Simulation summary

[PBE0] TiSi3O8 (No. 166), R3m order with 12% unlike pairs (remark: doubtful: it includes the strain energy of another functional's geometry): energy difference ΔE with respect to the R3m arrangement having 50% dissimilar-atom pairs = 16.86 meV atom⁻¹